DFT results

crystal & symmetry & method & remark & result \\
\hline
Mg₂AuInS₄ & I4̄2m & r2SCAN & - & dNN(Mg–S) 2.45 Å; dNN(In–S) 2.47 Å; dNN(Au–S) 2.53 Å \\
KBaInBr₆ & P3̄1c & r2SCAN+rVV10 & - & average Bader volume per K atom 22.4 Å3; average Bader volume per Ba atom 29.3 Å3; average Bader volume per In atom 15.1 Å3; average Bader volume per Br atom 42.9 Å3 \\
Sr₃CaCu₄O₈ & Pmmm & r2SCAN & - & electron density-of-states effective mass 1.7 mₑ; effective density of states in the conduction band at room temperature 5.7e+19 per cm³; spacing of the two lowest conduction bands in the spin channel of the CBM 0.60 eV; hole mass 0.48 mₑ; hole density-of-states effective mass 3.8 mₑ; hole effective density of states (Nv) at room temperature 1.9e+20 per cm³ \\
Pd₆Ga₂As & P6̄2m & r2SCAN & - & Pd 4d projected DOS at the Fermi level (states/eV per Pd atom) 0.23; Ga 4s projected DOS at the Fermi level (states/eV per Ga atom) 0.093; Ga 4p projected DOS at the Fermi level (states/eV per Ga atom) 0.33; As 4s projected DOS at the Fermi level (states/eV per As atom) 0.066; As 4p projected DOS at the Fermi level (states/eV per As atom) 0.47 \\
KCaMoCl6 & P-31c & r2SCAN+U+rVV10 & - & dNN(Mo–Cl) 2.48 Å; dNN(Ca–Cl) 2.73 Å; dNN(K–Cl) 3.07 Å \\
Ca₂PdAl₃ & R3̄m & r2SCAN & metallic, and in good metals electrons carry most of the heat & carrier thermal conductivity at room temperature according to the Wiedemann–Franz law 49 W m⁻¹ K⁻¹; Pugh's ductility index (B/G) 1.47; speed of sound (longitudinal) 6.15 km/s; transverse speed of sound 3.67 km/s; Debye sound velocity vD 4.06 km/s; Debye temp. 445 K; κph,min 1.0 W m⁻¹ K⁻¹ \\
C₂₀H₁₀Cl₂N₂O₂ & P1̄ & r2SCAN+rVV10 & - & average Bader charge of C 0.20 e; average Bader charge of H 0.17 e; average Bader charge of O -1.23 e; average Bader charge of N -1.36 e; average Bader charge of Cl -0.25 e \\
LiHfPd₆ & P4/mmm & r2SCAN & - & cell volume per atom 15 Å3/atom \\
Tl₃TiBr₆ & P2₁/c & r2SCAN+U+rVV10 & - & calculated lowest direct bandgap 1.65 eV; calculated energy gap including spin-orbit interaction 1.57 eV \\
NiCuZn₅ & P4/mmm & r2SCAN & - & elastic stiffness C11 192 GPa; elastic stiffness C12 31.1 GPa; elastic stiffness C13 106 GPa; elastic stiffness C33 140 GPa; elastic stiffness C44 48.8 GPa; elastic stiffness C66 5.9 GPa \\
L21 ScCo₂Ge & - & r2SCAN & - & Im ε_inter at ħω = 3 eV 14; Im ε_inter at ħω = 5 eV 15 \\
Y₃Cu₈Al₃ & Immm & r2SCAN & - & unscreened plasma frequency 3.97 eV; rms Fermi velocity ⟨v_F²⟩^(1/2) 4.46 ×10⁵ m/s; product of electrical resistivity ρ and carrier mean free path λ 15.1 ×10⁻¹⁶ Ω m²; minimum plasma energy ħω_p 3.29 eV; Drude plasma energy (maximum over directions) 4.76 eV; resistivity × MFP along the best axis 10.9 ×10⁻¹⁶ Ω m² \\
AcMnIO₆ & P312 & r2SCAN & - & average Bader charge of Mn 1.54 e; average Bader charge of Ac 2.43 e; average Bader charge of I 3.64 e; average Bader charge of O -1.27 e \\
RuSb & Pnma & r2SCAN & - & Im ε_inter at ħω = 0.5 eV 24; Im ε_inter at ħω = 0.75 eV 17; Im ε_inter at ħω = 1 eV 15; Im ε_inter at ħω = 1.25 eV 15; Im ε_inter at ħω = 1.5 eV 13; Im ε_inter at ħω = 2 eV 19 \\
V₁₁CrB₈ & P2/m & r2SCAN & - & Vzz(Cr) 1.50 ×10²¹ V/m²; ηQ(Cr) 0.43; magnitude of e²qQ/h at the Cr site 5.46 MHz; highest NQR transition frequency for Cr 2.81 MHz \\
Mg₂RuH₄ & Cmcm & r2SCAN & - & effective electron mass in the a direction 0.65 mₑ; conduction-band effective mass along b 0.96 mₑ; me* along c 1.0 mₑ \\
Dy₃Ga₂ & I4/mcm & r2SCAN & - & average Bader volume per Dy atom 20.0 Å3; average Bader volume per Ga atom 32.0 Å3 \\
Sr2FeAmO6 & Fm-3m & r2SCAN+U & - & calculated VBM–CBM gap 1.0 eV \\
La6BiS4 & Cmcm & r2SCAN+rVV10 & - & E_f -2.0 eV atom⁻¹ \\
BaCaMg₂Si₂ & P3̄m1 & r2SCAN & - & E_f -0.4 eV atom⁻¹ \\
Co₂Rh₃Ir₃ & Immm & r2SCAN & - & cell volume per atom 13 Å3/atom \\
K₄Y₃ThS₈ & R3̄m & r2SCAN+rVV10 & - & Im ε_inter at ħω = 0.5 eV 0.10; Im ε_inter at ħω = 0.75 eV 0.13; Im ε_inter at ħω = 1 eV 0.10; Im ε_inter at ħω = 1.25 eV 0.56; Im ε_inter at ħω = 1.5 eV 1.0; Im ε_inter at ħω = 2 eV 0.07 \\
Rb₂LiAl₃H₁₂ & R3̄m & r2SCAN & - & average Bader charge of Rb 0.85 e; average Bader charge of Li 0.89 e; average Bader charge of Al 2.36 e; average Bader charge of H -0.81 e \\
Fr₂NaMgF₆ & Fm3̄m & r2SCAN & - & E_f -2.9 eV atom⁻¹ \\
Nb₂IrSi₂ & C2/m & r2SCAN & - & R at λ = 450 nm 53 %; R at λ = 550 nm 54 %; R at λ = 633 nm 56 %; R at λ = 650 nm 55 % \\
Fe₂Si & Cmcm & r2SCAN & - & average Bader charge of Fe 0.05 e; average Bader charge of Si -0.11 e \\
Mg3AgAu & C2/m & r2SCAN & - & bare Drude plasma energy 7.18 eV; unscreened plasma energy (minimum over polarisation directions) 6.98 eV; ħω of the lowest plasmon 8.99 eV; plasmonic quality factor −ε1/ε2 at 633 nm 1.5; solar-weighted absorptance of an optically thick sample 18 %; daylight transmittance of a 10 nm film 24 % \\
Mg₂Rh₅ZnP₂ & P4/mbm & r2SCAN & - & real part ε1 of the complex permittivity for 633 nm light -3.0; ε2 at 633 nm 16 \\
ordered CsBr₀.₈Cl₀.₂ & Immm & r2SCAN+rVV10 & - & cell volume per atom 46 Å3/atom \\
NiPt & I4₁/amd & r2SCAN & - & d ln μ/d ln V of the magnetic moment μ 0.78; inverse volume compressibility 234 GPa \\
BaZr3N4 & P63/mmc & r2SCAN & - & daylight transmittance of a 10 nm film 86 %; spectral width of the hyperbolic regime 0.00 eV; mean interband ε″ (800–2500 nm) 15 \\
Al₃O₃N & Pnma & r2SCAN & - & Vzz(N) 1.40 ×10²¹ V/m²; ηQ(N) 0.01; magnitude of e²qQ/h at the N site 0.693 MHz; highest NQR transition frequency for N 0.522 MHz \\